Cs2GeCl5Br (space group I4mm), +0.8% uniaxial strain along [110] / DFT-r2SCAN / average volume per atom: 31.7 Å3/atom
AsBeRb (space group No. 187) / revPBE0 / calculated minimum direct band gap: 2.357 eV